intermetallic La4ZnAl (C2/m) by r²SCAN => modulus of rigidity (G) 21.6 GPa, Young's modulus of elasticity 54.0 GPa, Poisson's ratio (μ) 0.25, calculated density 5.82 g/cc, bulk modulus 35.8 GPa, universal anisotropy 1.0
FeNi4Pd (C2/m) by r²SCAN => modulus of rigidity (G) 90.9 GPa, Young's modulus of elasticity 237 GPa, Poisson's ratio (μ) 0.31, calculated density 9.52 g/cc, bulk modulus 204 GPa, universal anisotropy 0.94
tantalum sulfide (Ta6S) (C2/c) by r²SCAN => modulus of rigidity (G) 82.2 GPa, Young's modulus of elasticity 217 GPa, Poisson's ratio (μ) 0.32, calculated density 15.1 g/cc, bulk modulus 203 GPa, universal anisotropy 0.28; vs experiment: density 15.18 g/cm³ (X-ray density)
intermetallic YPt4GaAl2 (R-3m) by r²SCAN => modulus of rigidity (G) 63.7 GPa, Young's modulus of elasticity 167 GPa, Poisson's ratio (μ) 0.31, calculated density 12.2 g/cc, bulk modulus 143 GPa, universal anisotropy 0.27